Formula, Symmetry, System, Functional, Formation energy [eV per atom]
Cu2ZrIn0.25Al0.75, Fm-3m, random alloy, r2SCAN, -0.36
Mo0.5Sn0.5O2, P4_2/mnm, disordered solid solution, r2SCAN+U, -2.00